Calculated properties

formula	case	functional	remark	result
α-quartz SiO$_{2}$(0001) with 9.7 OH per nm², all in geminal Si(OH)2 pairs	etch step (*O)2Si(OH)2 + HF(g) + MeOH(g) → (*O)2SiF(OH) + CH3OH(g) + H2O(g) (HF replacing OH, with MeOH as the proton's relay), 1.44 nm² surface cell	ωB97M-V//r²SCAN+rVV10	not checked against measurements	co-adsorption energy of both molecules before reaction (negative if bound) -0.98 eV; ΔE$_{rxn}$ (separated reactants → separated products) 0.00 eV; energy of the separated products relative to the separated reactants, at the most favourable site found -0.09 eV; ΔE$_{rxn}$ (separated reactants → adsorbed products, before desorption) -0.91 eV; energy change on desorption of both gaseous products 0.91 eV
a-Si$_{3}$N$_{4}$ (4.3 F nm⁻², 4.3 NH nm⁻²)	etch step (*N)2(*NH)SiF + HF(g) + NH3(g) → (*N)2SiF2···*NH2 + NH3(g) (HF adding across the Si-N back bond (to *NH), with NH3 as the proton's relay), reacting Si with initial Si–F 1.59 Å and Si–N 1.69, 1.80 and 1.84 Å, 1.16 nm² supercell	rev-vdW-DF2//r²SCAN+rVV10	not checked against measurements; one patch of a glass that a learned potential made; one site of one small amorphous model; the surface is metastable, as it has a lower form	co-adsorption energy of the two reactant molecules (negative if bound) -1.39 eV
Ge(100)-(2×1), with one OH and one H on each dimer, and every OH on the same side of the row	etch step (*Ge)2(*GeH)Ge(OH) + HF(g) + H2O(g) → (*Ge)2GeF(OH) + *GeH2 + H2O(g) (HF breaking the Ge-Ge dimer bond, with H2O as the proton's relay), at the Ge that starts bonded to O at 1.80, Ge at 2.44, Ge at 2.45 and Ge at 2.51 Å, whose 2.51 Å bond breaks, 1.28 nm² cell	rev-vdW-DF2//r²SCAN+rVV10	not checked against measurements	co-adsorption energy of the two reactant molecules (negative if bound) -1.55 eV; ΔE (separated reactants → separated products) -0.48 eV; ΔE (separated reactants → adsorbed products) -1.03 eV; E$_{des}$ of the gaseous product 0.55 eV